{"formula": "HfZrSnSe6", "sg": "R3", "xc": "r2SCAN+D3(BJ)", "ΔE_f [eV per atom]": -1.13}